{"formula": "zinc-blende GaSb", "sg": "F-43m", "case": "Pb substituting for Ga, 1 in 16", "xc": "PBEsol", "unit-cell edge length a [angstrom]": 6.171, "average bond length at the dopant site (4 nearest neighbors) [angstrom]": 2.892, "lattice volume change on a per-atom basis [%]": 2.797}
{"formula": "HgZnSe2", "sg": "R3m", "case": "(11-20) surface, 8.5 Å film", "xc": "PBE+D3(BJ)", "remark": "doubtful: it includes the strain energy of another functional's geometry", "surface energy γ [J/m2]": 0.35}
{"formula": "FeNiB2", "sg": "Pmn21", "case": "(100) face, 9.2 Å thick film", "xc": "PBE", "remark": "doubtful", "electronic DOS in a window of about ±0.2 eV centered on the Fermi energy [states/eV per atom]": 0.484}
{"formula": "TaNb2VO10", "sg": "Pm", "case": "N substituting for O (site 3 of 10), 5% N", "xc": "PBE", "net μ_spin per cell [Bohr magnetons]": 0.943, "maximum local spin moment [Bohr magnetons]": 0.680}
{"formula": "portlandite (CaH2O2)", "case": "atomically thin sheet, 3-layer stack", "xc": "vdW-DF-cx", "cleavage energy [J/m2]": 0.55}
{"formula": "Bi2SbAsSe3Te3", "sg": "Pm", "xc": "PBE+D3(BJ)", "excess enthalpy over a mechanical mixture of Pm Bi2Sb2Se3Te3 and Pm Bi2As2Se3Te3 [meV/atom]": -8.226}
{"formula": "ZnPS3", "sg": "C2/m", "case": "atomically thin sheet, 2-layer stack", "xc": "PBE+D3(BJ)", "electron affinity (EA) [eV]": 3.87}
{"formula": "Cs3La3Si2I4", "sg": "Cc", "case": "neutral Si vacancy (site 1 of 2), simulation box of 24 atoms", "xc": "AM05", "net μ_spin per cell [Bohr magnetons]": 1.998, "maximum local spin moment [Bohr magnetons]": 0.519}
{"formula": "GaS", "case": "atomically thin sheet", "xc": "optB86b-vdW", "calculated bandgap [eV]": 2.29}
{"formula": "Sn2S2SeTe", "sg": "P3m1", "case": "Br substituting for Te, under -2% of biaxial strain in the (0001) plane (on the ordered crystal's own axes), 1 in 4", "xc": "PET-OMat-S (machine-learned potential)", "remark": "doubtful: it includes the strain energy of another functional's geometry", "substitution energy [eV]": -1.16}
{"formula": "TaNbTe5Se3", "sg": "P1", "xc": "PBEsol", "mean atomic volume [A^3/atom]": 26.2}
{"formula": "SnGeSeTe", "sg": "P4mm", "xc": "TPSS", "remark": "doubtful: the gap is so narrow that the bands may be crossed or inverted", "calculated minimum direct energy gap [eV]": 0.172}
{"formula": "In3GaO6", "sg": "R3", "case": "Mo substituting for In (site 2 of 3), 1 in 12", "xc": "PBEsol", "unit-cell edge length a [angstrom]": 5.393, "c lattice constant [angstrom]": 14.19, "average bond length at the dopant site (6 nearest neighbors) [angstrom]": 2.083, "lattice volume change on a per-atom basis [%]": -0.246}
{"formula": "GaAl3N4", "sg": "P-42m", "case": "Sn dopant on a Ga site, biaxial ε∥ = -3% on (001), doping level 1/4", "xc": "PBEsol", "unit-cell edge length a [angstrom]": 4.275, "c lattice constant [angstrom]": 4.607, "average bond length at the dopant site (4 nearest neighbors) [angstrom]": 2.046, "lattice volume change on a per-atom basis [%]": 1.396}
{"formula": "Ti2CN", "sg": "P4/mmm", "xc": "r²SCAN", "remark": "doubtful: it includes the strain energy of another functional's geometry", "formation enthalpy [eV atom⁻¹]": -1.53}
{"formula": "beta-MoGe2", "sg": "I4/mmm", "case": "(110) surface, 9.4 Å film", "xc": "PET-OMAD-S (machine-learned potential)", "surface energy γ [J/m2]": 1.64}
{"formula": "Mg3Zn2O5", "sg": "Immm", "case": "(001) surface, 7.5 Å film", "xc": "WC", "remark": "doubtful: it includes the strain energy of another functional's geometry", "surface energy γ [J/m2]": 2.17}
{"formula": "PdTeSe", "sg": "P3m1", "case": "(11-20) face, 9.8 Å thick film", "xc": "r²SCAN", "surface energy γ [J/m2]": 0.60}
{"formula": "WMoS2Se2", "sg": "P3m1", "case": "Cl substituting for Se (next to 3 Mo), 1 in 8", "xc": "PBE+D3(BJ)", "substitution energy [eV]": 0.78}
{"formula": "Ta2NbGe6", "sg": "C222", "xc": "PBE", "electronic DOS in a window of about ±0.2 eV centered on the Fermi energy [states/eV per atom]": 0.393}
{"formula": "Sc2O3", "case": "(0001) surface slab, thickness ≈ 7 Å", "xc": "PBEsol", "ionisation energy [eV]": 8.40}
{"formula": "spinel CdCr2O4", "sg": "Fd-3m", "case": "Al substituting for Cd, 1 in 4", "xc": "vdW-DF", "remark": "doubtful: it includes the strain energy of another functional's geometry", "substitution energy [eV]": -2.25}
{"formula": "Na3VO4", "sg": "I-42m", "xc": "PET-OMat-S+D3(BJ) (machine-learned potential)", "mean atomic volume [A^3/atom]": 14.9}
{"formula": "Cu3Sn", "sg": "P63/mmc", "xc": "PBE+D3(BJ)", "electronic DOS in a window of about ±0.4 eV centered on the Fermi energy [states/eV per atom]": 0.262}